DFT results

[r²SCAN] single Ar atom inserted into amorphous Ta4N5, in one cell, at the highest saddle of the easiest endless path, with nearby atoms Ta 2.41, N 2.42, N 2.46, N 2.46, Ta 2.47, N 2.49, N 2.60, N 2.65, Ta 2.79, Ta 2.85, Ta 2.88, Ta 3.06 Å away (remark: a learned potential made the glass; no mode is imaginary here, as the unstable one also moves the host): vibration frequency of the softest of the three argon modes in a static host = 193 cm⁻¹, Ar vibrational frequency (host atoms fixed, middle of three modes) = 356 cm⁻¹, wavenumber of the highest of three localised argon modes in a rigid host = 379 cm⁻¹